a-SiO2 functionalized with OH at 4.1 groups/nm², C atom (in a molecule with no bond to the surface; bonded to 3 H and C) of intact adsorbed EtI, adsorbed at a surface density of 0.69 × 10¹⁴ per cm² by PBEsol ΔSCF on r2SCAN+rVV10 geometries (remark: not checked against measurements; one small patch, and a learned potential made the glass; the surface is metastable, as it has a lower form) => core-level C 1s binding-energy shift (relative to C bonded to 3 H and C in gaseous EtI) -0.93 eV
the gas-phase silylation Si(CH3)3(N(CH3)2) + SiH4 → CH3Si(CH3)2SiH3 + HN(CH3)2 by transition-state theory with Eckart tunneling on ωB97M-V//ωB97X-D3(BJ) (remark: not checked against measurements) => log10 of the per-collision reaction probability at 100 °C in the high-pressure limit -31.5, log10 of the per-collision reaction probability at 200 °C in the high-pressure limit -25.8, log10 of the per-collision reaction probability at 300 °C in the high-pressure limit -22.0, log10 of the per-collision reaction probability at 400 °C in the high-pressure limit -19.3
zinc-blende GaAs in F-43m, C_i defect, charge +1, spin 1/2, about C2v symmetry, nucleus: C with 1 Ga at 1.90 Å and 2 As at 1.92 Å, part of the defect and with the most spin by r2SCAN on HSE06 geometries => atomic spin population (Voronoi partitioning) 0.693 electrons
bare Pt(111), reaction Hf(NMe2)4 → C8H23HfN4* + H* (by C-H scission; Hf(NMe2)4 = tetrakis(dimethylamido)hafnium) at a full inhibitor layer of butanethiol (bound by BuSH → C4H9S* + ½ H2; 5.4 per nm²), less one molecule per cell,, 1.67 nm² cell by rev-vdW-DF2//r2SCAN+rVV10 (remark: not checked against measurements; an unconfirmed saddle) => transition-state energy relative to the separated reactants 1.28 eV, activation barrier from the adsorbed state 1.97 eV, change in transition-state energy on inhibition, inhibited minus uninhibited, most favourable site on each surface 4.04 eV
unsupported (011) nanosheet comprising 4 cationic layers of orthorhombic Pca21-ZrO2, polar axis ∥ c, 1×2 cell (76 Å²), 1 O²⁻ per cell adsorbed on the (+) face and as many removed from the (−) face, signs from as-cut P by r2SCAN+rVV10 (remark: not checked against measurements; the film left that phase as it relaxed, and what it became depends on the search) => cation layer 1–2 spacing change vs. bulk (layer 1 at the positive polar face) -42.8 %, cation layer 2–3 spacing change vs. bulk (layer 1 at the positive polar face) 38.7 %, cation layer 3–4 spacing change vs. bulk (layer 1 at the positive polar face) -25.6 %
aqueous conversion of [Zn(C7H5O2)(H2O)5]⁺ (octahedral, singlet, ligand bound by 1 carboxyl O) to [Zn(C7H5O2)(H2O)3]⁺ (trigonal bipyramidal, singlet, ligand bound by 2 carboxyl O), balanced by liquid water; ligand, in any protonation state: benzoate by LC-ωPBE-D3(BJ)/SMD//B3LYP-D4 with no outer waters (remark: not checked against measurements) => standard Gibbs energy change at 25 °C -1.3 kJ/mol
In(acac)3(s), molecular solid, P21/c, 4 f.u. per primitive cell, assumed isostructural with the chromium analogue by rev-vdW-DF2 => average indium–oxygen bond length 2.162 Å, shortest non-bonded O...H distance between molecules 2.29 Å, shortest non-bonded C...H distance between molecules 2.72 Å, smallest intermolecular H–H separation 2.21 Å, shortest non-bonded In...C distance between molecules 4.33 Å
perovskite BaSnO3, (110) film at 0% biaxial strain, space group C2/m by PBEsol (remark: not checked against measurements; its symmetry isn't settled; a negative frequency is imaginary) => lowest optical phonon frequency at q = 0 (20-atom cell, no non-analytic correction) -17 cm-1, highest Γ-point optical phonon frequency (20-atom cell, without LO-TO splitting) 735 cm-1
Al atom dissolved interstitially in amorphous Y2Si2O7, net charge +1, Fermi energy at midgap, cell average over ground-state sites by r2SCAN+rVV10 on r2SCAN geometries (remark: not checked against measurements; a learned potential made the glass) => solution energy with bulk aluminum as the reference state -1.35 eV, solution energy with a gas-phase Al atom as reference -5.09 eV
bare monoclinic WO3(001), ordered monolayer of the sulfonic acid C6H6O3S (R-SO3H → RSO3* + H*, R = phenyl, H* on a surface anion), 3.69 molecules per nm², 2 per cell by rev-vdW-DF2 (remark: this kind of calculation missed its lab check; such changes were mostly too negative; protons moved, so the layer isn't quite the equation's product) => work function change upon coating (vacuum level shift, no band bending) -2.59 eV
amorphous Ga-Zn oxide (Ga:Zn = 5:1), Ga atom (bonded to 4 O; 3.69 Å from the defect) at interstitial H (charge +1; as a hydroxyl; nearest metals Ga at 2.4 Å, Zn at 2.4 Å, Ga at 2.6 Å, Ga at 3.1 Å and Ga at 3.2 Å) by HSE06 on r2SCAN geometries (remark: such values missed their lab check; a learned potential made the glass) => NQCC C_Q for Ga-71 12.4 MHz
a-In-Ga-Zn-O (In:Ga:Zn = 1:1:4) containing an O_i defect, at a site where it rests at charge 0 as a peroxide ion, with O bonded to Ga at 1.87 Å, Zn at 2.01 Å, and O bonded to In at 2.10 Å, Ga at 2.16 Å by HSE06 (relaxed in HSE06) (remark: a learned potential made the glass; not checked against measurements, and a related check on crystals missed; one site in one model; includes a lasting rearrangement of the glass) => effective two-electron correlation energy (U_eff) -0.37 eV
orthorhombic Ni5Al3 in Cmmm, off-stoichiometric with 0.2 at% extra Ni, axes chosen so that a < b by r2SCAN + dilute-defect thermodynamics (remark: this method missed its lab check on diffusion in compounds; a lower path may exist; a lower form of the defect may exist) => Arrhenius activation energy of D_a for the Ni antisite-vacancy pair at 300 °C, including defect formation and migration 3.39 eV
gas-phase reaction AsCl2Br → AsCl2 + Br by a collision-limit estimate on ωB97M(2)//PBE0-D3(BJ) (remark: not checked against measurements) => log10 k_∞ (s⁻¹), upper bound, 200 °C -11.2, log10 k_∞ (s⁻¹), upper bound, 300 °C -6.4, log10 k_∞ (s⁻¹), upper bound, 400 °C -3.1
bare TiN(100), (1-ethyl-1,4-cyclohexadiene)(ethylbenzene)ruthenium adsorbed on a full inhibitor layer of 3-hexyne (bound by hexyne → C6H9* + ½ H2; 2.8 per nm²), 1.78 nm² cell by transition-state theory on r2SCAN+rVV10 (remark: not checked against measurements; with estimated vibrations) => molecular desorption activation energy from the local Arrhenius slope at 250 °C 0.74 eV, log10 of the pre-exponential for desorption of the adsorbed molecule without reaction, in s⁻¹, at 250 °C 19.1, log10[k_des,mol (s⁻¹)] at 150 °C 10.2, log10[k_des,mol (s⁻¹)] at 250 °C 12.0, log10[k_des,mol (s⁻¹)] at 350 °C 13.1
S_i within the layer of freestanding monolayer WS2 (2H phase) under a biaxial tensile strain of 4% by dielectric-dependent range-separated hybrid r2SCAN => thermodynamically stable charge state with the Fermi level at mid-gap 0.00 e, highest stable charge state 1 e, most negative thermodynamically stable charge 0.00 e